We ran r2SCAN meta-GGA on the CaPrCo₄P₄(103) surface (P4/mmm) and found that its surface energy per unit area is 1.14 J/m2.
When MgAlZr₆N₈ (P3m1) is calculated with DFT (PBEsol), the bulk modulus is 229 GPa.
We ran r2SCAN+rVV10 on NaBi₃ (Pm3̄m) and found that its net spin moment is 0.00 μB per atom.
We ran strained cells' levels (r2SCAN, without spin-orbit coupling) on rock-salt lead telluride (temperature: 600, bands: hse06, carriers: holes, doping: 19) and found that its valence-band deformation potential is 2.8 eV.
When MgZn3Sb4 (P21) is calculated with r2SCAN+rVV10, the volume per atom is 25.0 Å^3/atom.
When Ta₂NiS₆ (P3̄m1) is calculated with r2SCAN+rVV10 (remark: the magnetic order is undecided), the net spin moment is 0.14 μB per atom.
We ran r2SCAN+rVV10 on DyInI₃Br (P2₁/c) and found that its heat of formation is -1.34 eV/atom.
We ran r2SCAN meta-GGA on Hf₂NbHgB₄ (R3̄m) and found that its net spin moment is 0.00 μB per atom.
When Zn₃In₂As₂Se₂S (Imm2) (bands: hse06, direction: fastest, kelvin: 300, field: 100, length: 50) is calculated with ensemble Monte Carlo (on r2SCAN's valleys corrected by HSE06), the peak drift velocity v_p of electrons is 2.13 10⁷ cm/s, the electric field to reach 90% of the maximum electron drift velocity is 12 kV/cm, the electric field at peak electron drift velocity is 16 kV/cm, the electron velocity roll-off from the peak field E_p to 2E_p is 32 %, the mean electron velocity over the first 50 nm of travel (E = 100 kV/cm) is 4.53 10⁷ cm/s and the electron drift mobility in the field direction from Monte Carlo simulation is 2200 cm2/V·s.
We ran r2SCAN meta-GGA on Pb₄Sn₂TaSbO₁₃ (C2) (temperature: 300) and found that its lattice thermal conductivity along the most conductive direction at 300 K (BTE, r2SCAN) is 0.99 W/(m K), its direction-averaged phonon thermal conductivity of the isotopically pure crystal at 300 K from the Boltzmann transport equation with r2SCAN is 0.94 W/(m K), its 4-phonon to total scattering rate ratio for heat-carrying modes (phonon BTE, r2SCAN, 300 K) is 21.7 %, its Λ_50 at 300 K (phonon BTE, r2SCAN) is 0.9 nm, its aa component of the lattice thermal conductivity tensor at 300 K (BTE with r2SCAN force constants) is 0.96 W/(m K) and its b-axis lattice thermal conductivity at 300 K from the Boltzmann transport equation with r2SCAN is 0.91 W/(m K).
We ran r2SCAN meta-GGA on Al₃Si₂ (Pmma) (spin-orbit: if heavy) and found that its r2SCAN square-wire resistivity ρ (w = 8 nm, T = 300 K, any SOC correction included) is 13.2 uOhm cm.
We ran r2SCAN+rVV10 on Tb₂CoGeO₆ (R3̄) and found that its heat of formation is -2.79 eV/atom.